Calculated properties

compound & symmetry & method & result \\
\hline
layered perovskite TiYNaO4 & Pbcm & r2SCAN & Y 4d orbital occupancy per atom 1.2; occupied Y 4d band centre relative to the VBM -2.21 eV; Ti 3d orbital occupancy per atom 2.0; occupied Ti 3d band centre relative to the VBM -3.04 eV; O 2p orbital occupancy per atom 5.0; occupied O 2p band centre relative to the VBM -1.94 eV \\
VPbF5 & I4/m & r2SCAN+U & Pb 6s orbital occupancy per atom 1.9; occupied Pb 6s band centre relative to the VBM -6.72 eV; Pb 6p orbital occupancy per atom 0.6; occupied Pb 6p band centre relative to the VBM -5.65 eV; V 3d orbital occupancy per atom 2.9; occupied V 3d band centre relative to the VBM -2.62 eV \\
Ca2InGa & Fm-3m & r2SCAN & Ga 4p orbital occupancy per atom 2.7; occupied Ga 4p band center relative to the Fermi level -1.52 eV \\
Ga3Ru4Ti & I4/mmm & r2SCAN & Ga 4p orbital occupancy per atom 2.1; occupied Ga 4p band center relative to the Fermi level -3.67 eV \\
InZnNd & P63/mmc & r2SCAN & In 5p orbital occupancy per atom 2.8; occupied In 5p band center relative to the Fermi level -1.76 eV \\
GaLa3OS5 & Pnma & r2SCAN & Ga 4p orbital occupancy per atom 1.3; occupied Ga 4p band centre relative to the VBM -4.19 eV; O 2p orbital occupancy per atom 4.7; occupied O 2p band centre relative to the VBM -2.50 eV; S 3p orbital occupancy per atom 4.6; occupied S 3p band centre relative to the VBM -2.08 eV \\
VOHCl & R3m & r2SCAN+U+rVV10 & V 3d orbital occupancy per atom 3.5; occupied V 3d band centre relative to the VBM -0.89 eV; O 2p orbital occupancy per atom 5.1; occupied O 2p band centre relative to the VBM -5.42 eV; H 1s orbital occupancy per atom 0.3; occupied H 1s band centre relative to the VBM -8.07 eV \\
KTl2Zn2F7 & I4/mmm & r2SCAN & Zn 3d orbital occupancy per atom 10; occupied Zn 3d band centre relative to the VBM -3.44 eV; F 2p orbital occupancy per atom 5.7; occupied F 2p band centre relative to the VBM -2.82 eV \\
Zr5Sc5Sb6 & Amm2 & r2SCAN & Sb 5p orbital occupancy per atom 3.7; occupied Sb 5p band center relative to the Fermi level -3.62 eV \\
LaCoAl11 & C2/m & r2SCAN & Al 3p orbital occupancy per atom 2.1; occupied Al 3p band center relative to the Fermi level -4.23 eV \\
Bi4Sc5 & I4/m & r2SCAN+rVV10 & Sc 3d orbital occupancy per atom 1.8; occupied Sc 3d band center relative to the Fermi level -1.83 eV; Bi 6s orbital occupancy per atom 1.7; occupied Bi 6s band center relative to the Fermi level -11.00 eV; Bi 6p orbital occupancy per atom 3.9; occupied Bi 6p band center relative to the Fermi level -2.48 eV \\
C6H9NO5S & P21 & r2SCAN+rVV10 & C 2p orbital occupancy per atom 2.8; occupied C 2p band centre relative to the VBM -4.71 eV; H 1s orbital occupancy per atom 0.5; occupied H 1s band centre relative to the VBM -6.84 eV; O 2p orbital occupancy per atom 4.8; occupied O 2p band centre relative to the VBM -4.03 eV \\
IrScO4 & P21/c & r2SCAN & Sc 3d orbital occupancy per atom 1.1; occupied Sc 3d band centre relative to the VBM -3.77 eV; Ir 5d orbital occupancy per atom 6.4; occupied Ir 5d band centre relative to the VBM -4.15 eV; O 2p orbital occupancy per atom 4.9; occupied O 2p band centre relative to the VBM -3.81 eV \\
SnNiMg & F-43m & r2SCAN & Ni 3d orbital occupancy per atom 9.0; occupied Ni 3d band center relative to the Fermi level -1.69 eV; Sn 5s orbital occupancy per atom 1.6; occupied Sn 5s band center relative to the Fermi level -7.51 eV; Sn 5p orbital occupancy per atom 3.4; occupied Sn 5p band center relative to the Fermi level -2.77 eV \\
TlK2F3 & C2/m & r2SCAN & K 3p orbital occupancy per atom 6.0; occupied K 3p band centre relative to the VBM -11.35 eV; Tl 6s orbital occupancy per atom 1.8; occupied Tl 6s band centre relative to the VBM -2.69 eV; Tl 6p orbital occupancy per atom 0.5; occupied Tl 6p band centre relative to the VBM -2.61 eV \\
hexavanadium tridecaoxide & Fmmm & r2SCAN+U & V 3d orbital occupancy per atom 2.9; occupied V 3d band center relative to the Fermi level -4.49 eV; O 2p orbital occupancy per atom 4.8; occupied O 2p band center relative to the Fermi level -4.43 eV \\